Simulation summary

monoclinic CoO (C2/m) by r2SCAN linear response (remark: probably too high) → magnon bandwidth from linear-response theory 116 meV
YOsO4 (P21/c) by r2SCAN linear response → magnon bandwidth from linear-response theory 163 meV, Weiss constant θ from linear-response Jij -755 K, linear-response magnon speed 65.2 km/s, mean-field Néel temperature T_N from linear-response theory 709 K
tetragonal BaCuO2 (I41/amd) by r2SCAN linear response → magnon bandwidth from linear-response theory 462 meV, Weiss constant θ from linear-response Jij -358 K, linear-response magnon speed 184.8 km/s, mean-field Néel temperature T_N from linear-response theory 453 K